{"formula": "KGeTe3", "sg": "P-1", "case": "(001)-oriented surface, film 13.0 angstroms in thickness", "xc": "HSE06", "average nearest-neighbor distance [angstrom]": 2.822, "film thickness (nucleus to nucleus) [angstrom]": 11.25, "shortest interatomic distance [angstrom]": 2.551}
{"formula": "Ti2TaAl9 intermetallic", "sg": "C2/m", "case": "(100)-oriented surface, film 20.5 angstroms in thickness", "xc": "r2SCAN", "average nearest-neighbor distance [angstrom]": 2.688, "film thickness (nucleus to nucleus) [angstrom]": 18.62, "shortest interatomic distance [angstrom]": 2.634}